DFT results

r2SCAN, with independent particles run on Ca2NiAlO5 (space group Ima2) finished: thin-film extinction coefficient (k) at λ = 248 nm = 0.34, 248 nm refractive index (RI) of the film = 1.87
r2SCAN+rVV10, with independent particles run on La5Sb4S (space group I4/m) finished: thin-film extinction coefficient (k) at λ = 248 nm = 1.79, 248 nm refractive index (RI) of the film = 2.32
r2SCAN, with independent particles run on ScTiO (space group P4/nmm) finished: thin-film extinction coefficient (k) at λ = 248 nm = 1.92, 248 nm refractive index (RI) of the film = 1.48
r2SCAN+U with the gap of HSE06, with independent particles run on CaCu3Sn4O12 (space group Im-3) finished: thin-film extinction coefficient (k) at λ = 248 nm = 0.52, 248 nm refractive index (RI) of the film = 2.18
r2SCAN, with independent particles run on VAl (space group P4/mmm) finished: thin-film extinction coefficient (k) at λ = 248 nm = 1.88, 248 nm refractive index (RI) of the film = 1.98
r2SCAN, with independent particles run on Mn4FeGa (space group C2/m) finished: thin-film extinction coefficient (k) at λ = 248 nm = 2.33, 248 nm refractive index (RI) of the film = 1.82
r2SCAN+rVV10, with independent particles run on AuTl2Bi (space group Cmcm) finished: thin-film extinction coefficient (k) at λ = 248 nm = 2.34, 248 nm refractive index (RI) of the film = 1.06
r2SCAN, with independent particles run on LiMn2Al8 (space group Cm) finished: thin-film extinction coefficient (k) at λ = 248 nm = 3.24, 248 nm refractive index (RI) of the film = 1.38
r2SCAN, with independent particles run on TmHgO (space group P4/nmm) finished: thin-film extinction coefficient (k) at λ = 248 nm = 1.68, 248 nm refractive index (RI) of the film = 1.29
r2SCAN, with independent particles run on Ag6RhF12 (space group R-3) finished: thin-film extinction coefficient (k) at λ = 248 nm = 0.20, 248 nm refractive index (RI) of the film = 1.48
r2SCAN with the gap of HSE06, with independent particles run on Bi4Al7CrO18 (space group P2) finished: thin-film extinction coefficient (k) at λ = 248 nm = 0.03, 248 nm refractive index (RI) of the film = 2.26
r2SCAN, with independent particles run on CsAu4Bi4 (space group P42/nmc) finished: thin-film extinction coefficient (k) at λ = 248 nm = 2.08, 248 nm refractive index (RI) of the film = 1.22
r2SCAN+U with the gap of HSE06, with independent particles run on Ni5ZrO4(BO3)2 (space group Pmc21) finished: thin-film extinction coefficient (k) at λ = 248 nm = 0.24, 248 nm refractive index (RI) of the film = 2.34
r2SCAN, with independent particles run on Ba8Bi10O27 (space group R-3) finished: thin-film extinction coefficient (k) at λ = 248 nm = 0.89, 248 nm refractive index (RI) of the film = 2.10
r2SCAN, with independent particles run on PdAsS (space group P213) finished: thin-film extinction coefficient (k) at λ = 248 nm = 1.80, 248 nm refractive index (RI) of the film = 1.69
r2SCAN with the gap of HSE06, with independent particles run on ordoñezite (zinc antimonate) finished: thin-film extinction coefficient (k) at λ = 248 nm = 0.28, 248 nm refractive index (RI) of the film = 2.20
r2SCAN, with independent particles run on MnPt12In3 (space group P4/mmm) finished: thin-film extinction coefficient (k) at λ = 248 nm = 1.89, 248 nm refractive index (RI) of the film = 1.62
r2SCAN+rVV10 with the gap of HSE06, with independent particles run on Bi2O2S (bismuth oxysulphide) (space group I4/mmm) finished: thin-film extinction coefficient (k) at λ = 248 nm = 2.41, 248 nm refractive index (RI) of the film = 3.06
r2SCAN, with independent particles run on Li2MnPt9 (space group P4/mmm) finished: thin-film extinction coefficient (k) at λ = 248 nm = 2.20, 248 nm refractive index (RI) of the film = 1.08
r2SCAN, with independent particles run on ScZrN2 (space group P4/mmm) finished: thin-film extinction coefficient (k) at λ = 248 nm = 1.15, 248 nm refractive index (RI) of the film = 2.66
r2SCAN, with independent particles run on RbAu4Sb4 (space group P42/nmc) finished: thin-film extinction coefficient (k) at λ = 248 nm = 2.01, 248 nm refractive index (RI) of the film = 1.27
r2SCAN, with independent particles run on Sc2NiSi (space group Amm2) finished: thin-film extinction coefficient (k) at λ = 248 nm = 1.89, 248 nm refractive index (RI) of the film = 1.84
r2SCAN, with independent particles run on VAl2 (space group I41/amd) finished: thin-film extinction coefficient (k) at λ = 248 nm = 2.48, 248 nm refractive index (RI) of the film = 2.89
r2SCAN, with independent particles run on ZrNi4Zn (space group F-43m) finished: thin-film extinction coefficient (k) at λ = 248 nm = 2.69, 248 nm refractive index (RI) of the film = 1.87